Simulation summary

tetragonal Ag2LaPtGa (space group I4mm, no. 107), cell parameters taken from Mg2LaPtGa by AM05 => DOS within ~0.2 eV of EF 0.422 states/eV per atom
rhombohedral CaTaN2 (space group R-3m, no. 166) by DFT-PBEsol => elastic stiffness coefficient c13 113.0 GPa, elastic stiffness coefficient c33 402.0 GPa, elastic stiffness coefficient c44 155.8 GPa, Poisson's ratio (Hill) 0.205, longitudinal sound speed in the polycrystalline material 6.953 km/s, aggregate shear-wave velocity VS 4.234 km/s
ScBiO4 (space group Cmmm) by WC => computed bandgap energy 0.2 eV
trigonal SrCa2Te3 (space group P-3m1, no. 164) by mBJ => electron effective mass 0.41 m₀